* calcium nickel phosphide Ca2Ni6P5 (space group No. 139), +3% uniaxial strain along [001], other dimensions held: MACE-MPA-0 (machine-learned potential) energy relative to the unstrained cell 6.176 meV/atom, uniaxial stress, positive in tension 4.196 GPa
* lonsdaleite silicon, +0.5% uniaxial strain along [1-100]: PW91 energy relative to the unstrained cell 0.253 meV/atom, uniaxial stress, positive in tension 0.822 GPa
* BaSrHf2O6 (space group P4/mmm), -1% uniaxial strain along [001]: PBEsol energy relative to the unstrained cell 1.573 meV/atom, uniaxial stress, positive in tension -3.427 GPa
* GeSiO4 (space group No. 82), -3% biaxial strain in the (001) plane: CHGNet 0.3.0 (machine-learned potential) energy relative to the unstrained cell 3.037 meV/atom, mean in-plane stress, positive in tension -0.995 GPa
* Sc2GaAlO6 (space group P-6m2), -3% biaxial strain in the (0001) plane, other dimensions held: SevenNet-l3i5 (machine-learned potential) energy relative to the unstrained cell 29.28 meV/atom, mean in-plane stress, positive in tension -15.46 GPa
* MgZnSSe (space group No. 156), +3% biaxial strain in the (0001) plane: PET-OMAD-S (machine-learned potential) energy relative to the unstrained cell 12.09 meV/atom, mean in-plane stress, positive in tension 2.725 GPa
* C40 chromium disilicide, +3% uniaxial strain along [0001]: PBE energy relative to the unstrained cell 10.71 meV/atom, uniaxial stress, positive in tension 9.532 GPa
* YNbO4 (space group P21/c), -1.2% biaxial strain in the (001) plane: MACE-MPA-0 (machine-learned potential) energy relative to the unstrained cell 3.372 meV/atom, mean in-plane stress, positive in tension -3.334 GPa
* In4P3As (space group Cm), +1.5% biaxial strain in the (001) plane: GFN1-xTB (tight binding) energy relative to the unstrained cell 3.209 meV/atom, mean in-plane stress, positive in tension 1.268 GPa
* intermetallic PtNi3 (space group No. 65), +1.5% shear strain between [010] and [100]: MEAM (force field) energy relative to the unstrained cell 0.823 meV/atom, shear stress 1.448 GPa
* TaNbCo4 (space group P-6m2), -2.4% biaxial strain in the (0001) plane: SevenNet-0 (machine-learned potential) energy relative to the unstrained cell 14.51 meV/atom, mean in-plane stress, positive in tension -7.789 GPa
* intermetallic La2Ag4PbGa (space group No. 166), +1.8% shear strain between [1-100] and [0001]: PET-OMat-S (machine-learned potential) energy relative to the unstrained cell 0.023 meV/atom, shear stress 0.036 GPa
* BaPbN2C2S2Cl2 (space group No. 6), -1.6% uniaxial strain along [010]: PBEsol energy relative to the unstrained cell 0.480 meV/atom, uniaxial stress, positive in tension -0.414 GPa
* WSeTe, nanosheet, +2.4% biaxial strain in its plane: PET-MAD-S 1.6 (machine-learned potential) energy relative to the unstrained cell 10.40 meV/atom, mean in-plane stress, positive in tension 2.028 N/m
* Pb6SSe3Te2 (space group No. 6), +1.5% uniaxial strain along [001]: PET-OMat-S (machine-learned potential) energy relative to the unstrained cell 0.530 meV/atom, uniaxial stress, positive in tension 0.364 GPa
* intermetallic WTi2 (space group No. 139), +1.5% biaxial strain in the (001) plane, other dimensions held: PET-OMAD-S (machine-learned potential) energy relative to the unstrained cell 6.808 meV/atom, mean in-plane stress, positive in tension 4.415 GPa
* strontium ruthenium tin oxide Sr2RuSnO6 (space group No. 87), +0.8% uniaxial strain along [001]: SevenNet-0 (machine-learned potential) energy relative to the unstrained cell 0.444 meV/atom, uniaxial stress, positive in tension 1.317 GPa
* LiMg (space group P-6m2), +1.5% biaxial strain in the (10-10) plane: MEAM (force field) (remark: doubtful) energy relative to the unstrained cell -2.264 meV/atom, mean in-plane stress, positive in tension -0.784 GPa
* Ge2SSe, nanosheet, -1.2% biaxial strain in its plane: PBE energy relative to the unstrained cell 2.114 meV/atom, mean in-plane stress, positive in tension -0.658 N/m
* MgB2ZrO6 (space group No. 148), -2.25% biaxial strain in the (0001) plane, other dimensions held: PET-OMat-S (machine-learned potential) energy relative to the unstrained cell 13.27 meV/atom, mean in-plane stress, positive in tension -9.616 GPa
* CeNi2SiGe (space group No. 107), +2.25% shear strain between [001] and [110]: PBE energy relative to the unstrained cell 1.326 meV/atom, shear stress 1.242 GPa
* Al5P3As2 (space group No. 119), -1.5% biaxial strain in the (110) plane: GFN1-xTB (tight binding) energy relative to the unstrained cell 2.906 meV/atom, mean in-plane stress, positive in tension -1.480 GPa
* boron nitride, nanosheet, +0.8% biaxial strain in its plane: PBEsol energy relative to the unstrained cell 3.307 meV/atom, mean in-plane stress, positive in tension 2.788 N/m
* rock-salt magnesium sulfide, -1.5% uniaxial strain along [001]: PBEsol energy relative to the unstrained cell 1.777 meV/atom, uniaxial stress, positive in tension -2.229 GPa
* HfO2 (space group P42/nmc), +2% biaxial strain in the (110) plane, other dimensions held: WC energy relative to the unstrained cell 13.23 meV/atom, mean in-plane stress, positive in tension 9.011 GPa
* Pb4SnS4Te (space group No. 160), +4.5% uniaxial strain along [010], other dimensions held: PET-OMat-S (machine-learned potential) energy relative to the unstrained cell 11.66 meV/atom, uniaxial stress, positive in tension 2.827 GPa
* Ge2SiN4 (space group No. 11), +3% biaxial strain in the (001) plane: MACE-MPA-0 (machine-learned potential) energy relative to the unstrained cell 21.41 meV/atom, mean in-plane stress, positive in tension 9.079 GPa
* tungsten zirconium sulfide W2ZrS6 (space group No. 156), -0.5% biaxial strain in the (0001) plane: PBE+D3(BJ) energy relative to the unstrained cell 0.803 meV/atom, mean in-plane stress, positive in tension -1.315 GPa
* intermetallic TaW3 (space group No. 40), +0.75% uniaxial strain along [001]: PET-OMat-S (machine-learned potential) energy relative to the unstrained cell 0.665 meV/atom, uniaxial stress, positive in tension 1.815 GPa
* MnCoNi6 (space group P4/mmm), +4.5% biaxial strain in the (001) plane, other dimensions held: MEAM (force field) energy relative to the unstrained cell 49.98 meV/atom, mean in-plane stress, positive in tension 14.30 GPa
* Ba2SbI (space group P4/mmm), +2.4% biaxial strain in the (001) plane: revPBE+D3(BJ) energy relative to the unstrained cell 9.164 meV/atom, mean in-plane stress, positive in tension 1.365 GPa
* intermetallic AlW2Mo3 (space group No. 6), +2% biaxial strain in the (100) plane: EAM (force field) energy relative to the unstrained cell 15.56 meV/atom, mean in-plane stress, positive in tension 7.660 GPa